Simulation summary

Sr2YAgS4 [P2/m, no. 10] / HSE06 hybrid DFT (remark: doubtful: it includes the strain energy of another functional's geometry) / formation energy from the elements: -1.85 eV atom⁻¹
WTa5C6 [C222, no. 21] / DFT (PBEsol) / formation energy from the elements: 0.03 eV atom⁻¹
Ba2TiSnO6 [Fm-3m, no. 225] / MS2 / formation energy from the elements: -2.91 eV atom⁻¹
CsTl2InCl6 [R3] / DFT (PBEsol) / formation energy from the elements: -1.29 eV atom⁻¹
ZrHf2Ru3 [P4/mmm, no. 123] / AM05 / formation energy from the elements: -0.74 eV atom⁻¹
NaLi2Se9 [Imm2, no. 44] / DFT (PBEsol) / formation energy from the elements: -0.38 eV atom⁻¹
B3As2N [P3m1, no. 156] / DFT-LDA / formation energy from the elements: -0.04 eV atom⁻¹
CsSrScI6 [P312, no. 149] / PET-OMAD-S (machine-learned potential) / formation energy from the elements: -1.62 eV atom⁻¹